Within RPBE on r2SCAN+rVV10 geometries, one Mg atom on a substrate-free 1H-MoSe2 single layer with an isolated Se vacancy in the upper atomic plane of Se (remark: the same calculation in r2SCAN+rVV10 missed its lab check) is found to have a binding energy (at its deepest site, against the free atom, positive if bound) of 1.14 eV, an energy relative to the free atom (at the transition state for passing through) of 3.05 eV, an energy relative to an adatom on the pristine sheet (at its deepest site) of -1.13 eV and an energy relative to an adatom on the pristine sheet (at the transition state for passing through) of 3.06 eV.